Crystal	Space group	Case	Theory	(111) surface energy (lowest-energy termination) [J m⁻²]	Φ_(111) (most stable termination) [eV]
LiPt7 intermetallic	No. 225	face: (1 1 1)	r2SCAN	1.51	5.62